Simulation summary

[r2SCAN on HSE06 geometries] m-hafnia, vacancy–Ba defect pair (VO–BaHf), charge +1, spin 1/2, on the O site with 3 Hf at a mean 2.08 Å, about C1 symmetry, nucleus: O with 3 Hf at 2.05 to 2.18 Å and 1 O at 2.31 Å, 2.31 Å from the atom with the most spin (remark: this charge is never the stable one; in a test radical the isotropic part was over 25% off the all-electron value): ¹⁷O isotropic hyperfine coupling constant = -48.2 MHz, ¹⁷O anisotropic hfi parameter (A∥ − a)/2 = -40.0 MHz